When an O atom (neighbours Ga at 1.85 Å (which has 4 O), Zn at 1.90 Å (4 O), Zn at 2.07 Å (5 O)) in amorphous phase of InGaZnO4 (3 K/ps quench) (defect-free quenched configuration #5, spectral broadening 1 eV, measured ZnO peak used as the energy calibration standard) is calculated with r²SCAN with a full core hole (remark: such values missed their lab check; a learned potential made the glass), the X-ray absorption onset E_onset at the O K edge (0.25 Mb criterion) is 532.09 eV, the O K-edge XAS centroid (528–548 eV) is 538.53 eV, the location of the 1st of 3 maxima in the O K-edge absorption cross-section is 534.8 eV, the energy position of oxygen K-edge XANES peak 2 of 3 is 540.2 eV and the energy of the 3rd of 3 absorption maxima at the oxygen K edge is 545.7 eV.